With DFT-r2SCAN, we obtain for ordered TlGaSe0.5S1.5 [Pma2] (remark: doubtful: it includes the strain energy of another functional's geometry) a formation energy per atom of -0.7 eV/atom.